{"formula": "Zn2(SeO4)(TeO3)", "sg": "P21", "xc": "r2SCAN shifted to the HSE06 gap", "optical absorption edge at 1 μm⁻¹ (direct transitions only) [eV]": 5.41, "calculated excess of the optical onset over the energy gap [eV]": 0.14, "optical absorption edge at 10 μm⁻¹ (direct transitions only) [eV]": 5.58, "direct absorption coefficient at 589 nm [per μm]": 0.00, "photovoltaic efficiency limit of a 0.5 μm film from direct optical transitions [%]": 0.0}
{"formula": "Fr₃RhH₆", "sg": "Fm3̄m, cubic", "xc": "r2SCAN meta-GGA", "CBM effective mass [m₀]": 0.56}
{"formula": "La₂Y₃Au₄", "sg": "P2₁/c, monoclinic", "xc": "r2SCAN meta-GGA", "density of states at the Fermi level with spin-orbit coupling [per eV per atom]": 0.97}
{"formula": "Sr₂In₃Bi₂", "sg": "C2/m, monoclinic", "xc": "r2SCAN+rVV10", "calculated energy gap including spin-orbit interaction [eV]": 0.00}
{"formula": "Pd₈InSn₂", "sg": "C2/m, monoclinic", "xc": "r2SCAN meta-GGA", "volume-normalised absorption cross-section of a small spherical particle in water over 400–700 nm [μm²/μm³]": 22, "volume-normalised absorption cross-section of a small spherical particle in water over 700–1350 nm [μm²/μm³]": 6.0}
{"formula": "BaZnSn₃", "sg": "I4mm, tetragonal", "xc": "r2SCAN meta-GGA", "calculated bandgap [eV]": 0.0}
{"formula": "Cs₄U(SCN)₈", "sg": "P4/n, tetragonal", "xc": "r2SCAN+rVV10", "K/G": 2.32, "longitudinal speed of sound [km s⁻¹]": 2.46, "shear wave velocity [km s⁻¹]": 1.29, "average elastic wave velocity vm [km s⁻¹]": 1.44, "Debye characteristic temperature [K]": 144, "minimum lattice thermal conductivity [W/m·K]": 0.32}
{"formula": "Ni₅GeO₄(BO₃)₂", "sg": "Pmc2₁, orthorhombic", "xc": "r2SCAN+U", "electric field gradient Vzz at Ge [×10²¹ V/m²]": -5.32, "asymmetry parameter η of the Ge EFG tensor": 0.53, "absolute value of eQV_zz/h at the germanium nucleus [MHz]": 25.2, "frequency of the uppermost Ge NQR line [MHz]": 4.11}